Calculated properties

Crystal; Symmetry; Case; Functional; Remark; Result
CuBSe₂; No. 33; vacant selenium site, at (0.11, 0.14, 0.61), Wyckoff 4a; r2SCAN with HSE06 band edges; further charges may be stable; FWHM at 300 K of the luminescence from electron capture by a centre of charge 0 0.25 eV
Ta₃LaO₉; No. 12; tantalum-on-lanthanum antisite; r2SCAN with HSE06 band edges; further charges may be stable; photoluminescence linewidth at 300 K for recombination of a valence-band hole with the defect in charge state +1 0.60 eV
MgZnSe2; P-4m2; Zn vacancy; r2SCAN+rVV10 with HSE06 band edges; -; FWHM at 300 K of the luminescence from electron capture by a centre of charge -1 0.39 eV
BaNO₃Cl; No. 62; chlorine-on-oxygen antisite, Wyckoff 8d, x = 0.07, y = 0.55, z = 0.35; r2SCAN with HSE06 band edges; further charges may be stable; photoluminescence linewidth at 300 K for recombination of a valence-band hole with the defect in charge state -1 0.77 eV